Calculated properties

| formula | symmetry | system | theory | remark | energy of substitution [eV] |
|---|---|---|---|---|---|
| TaWMoP3 | R3 | V substituting for W, 1 in 4 | r2SCAN | - | -0.89 |
| NiV2Se6 | C2/m | S substituting for Se (site 2 of 3), 1 in 18 | LDA | doubtful: it includes the strain energy of another functional's geometry | -0.59 |
| zinc silicate-V | Imma, #74 | Mn on the Si site, site fraction 1/4 | r2SCAN+rVV10 | - | 4.12 |
| Zr₂HfSe₂Te₄ | P1, #1 | I on the Te site (site 1 of 4), site fraction 1/16 | LDA | doubtful: it includes the strain energy of another functional's geometry | -0.75 |
| Zn₂IrSr | R3m, #160 | Y on the Sr site, site fraction 1/8 | vdW-DF-C09 | doubtful: it includes the strain energy of another functional's geometry | -0.36 |
| AgNi₈Y₃ | R3m, #160 | Sr on the Y site (next to 12 Ni and 4 Y), site fraction 1/9 | HSE06 | doubtful: it includes the strain energy of another functional's geometry | 1.66 |
| Zr₃HfC₂N₂ | Pmm2, #25 | Mo on the Zr site (site 3 of 3), site fraction 1/12 | r2SCAN | - | 2.61 |
| La₈P₃NS₃ | R-3m, #166 | Te on the S site, site fraction 1/6 | r2SCAN+SOC | doubtful: it includes the strain energy of another functional's geometry | 1.72 |